Simulation summary

(0001)-oriented ordered Sn0.5Ge0.5 surface [R-3m], 7.2 Å film, hydrogen-capped / PET-OMat-S (machine-learned potential) / excess energy per unit surface area vs. the bulk and free H2 molecules: 0.351 J m⁻²
Y2Re4SiGeC2 [Amm2] / MACE-MPA-0 (machine-learned potential) / heat of formation: -0.42 eV atom⁻¹
Mo, neutral single vacancy (V_Mo), 32-atom cell / GGA-PBEsol / density of states within about 0.4 eV of the Fermi energy: 0.677 states/eV per atom
ordered AlAs0.75Sb0.25 [Pm] / GGA-PBE / lattice parameter a: 4.136 angstrom / b: 8.288 angstrom / lattice constant c: 5.842 angstrom / ρ_calc: 3.768 g/cm³ / mean nearest-neighbor separation: 2.508 angstrom / mean nearest-neighbour (NN) distance of antimony for a coordination number of 4: 2.646 angstrom
ThSb2, (100)-oriented slab, about 9 Å thick / DFT-LDA / density of states within about 0.2 eV of the Fermi energy: 0.682 states/eV per atom
(010)-oriented ordered Ga0.25Al0.75As surface [Cm], 9.9 Å film / GGA-PBE / conduction band minimum below the vacuum level: 3.89 eV
(10-10)-oriented Li2RhPtGa4 surface [R-3m], 5.0 Å film / AM05 / work function φ: 3.67 eV
Cu3Al4 [C2/m] / GGA-PBE / lattice parameter a: 8.727 angstrom / b: 2.883 angstrom / lattice constant c: 7.928 angstrom